Q: What does WC give for SrCaCu3O5 in Imm2 (remark: doubtful)?
A: The DOS near EF (about ±0.4 eV) is 0.412 states/eV per atom.

Q: What does PET-OMat-S+D3(BJ) (machine-learned potential) give for Ga2TeSe in #156?
A: The bulk modulus B is 29 GPa.